Calculated properties

| Formula | System | Method | Remark | Reaction threshold energy from thermochemistry at 0 K [eV] |
|---|---|---|---|---|
| gas-phase dissociative ionization e⁻ + SiCl(OMe)3 → SiCl(OMe)2 + OCH3⁺ (rearranged) + 2 e⁻ | - | B2GP-PLYP-D3(BJ)//ωB97X-D3(BJ) | not checked against measurements | 12.40 |
| gas-phase dissociative electron attachment e⁻ + EtSH → CH3CH2S⁻ + H | parent molecule: ethanethiol | r²SCAN-D4//ωB97X-D3(BJ) | not checked against measurements | 1.76 |
| SiHCl + H⁺ + 2e⁻ channel in the electron ionization of gas-phase SiH₂Cl | - | PBE0-D3(BJ)//ωB97X-D3(BJ) | not checked against measurements | 16.22 |
| electron-induced dipolar dissociation (DD) of an isolated CrBr molecule into Cr⁺ and Br⁻ | - | ωB97M-V//ωB97X-D3(BJ) | not checked against measurements | 6.81 |
| gas-phase electron-impact dissociative ionization e + CH₂FI → CH₂F⁺ + I + 2e | - | PBE0-D3(BJ)//ωB97X-D3(BJ) | - | 11.41 |
| gas-phase ion-pair formation e⁻ + BH2(NMe2) → BH(NMe2)⁺ + H⁻ + e⁻ | - | B2GP-PLYP-D3(BJ)//ωB97X-D3(BJ) | not checked against measurements | 10.26 |
| Sn(NH₂)₃ + F⁺ + 2e⁻ channel in the electron ionization of gas-phase SnF(NH₂)₃ | - | r²SCAN-D4//ωB97X-D3(BJ) | not checked against measurements | 22.38 |
| the gas-phase ion-pair formation e⁻ + SnMe(OH) → Sn(OH)⁺ + CH3⁻ + e⁻ | - | r²SCAN-D4//ωB97X-D3(BJ) | not checked against measurements | 9.20 |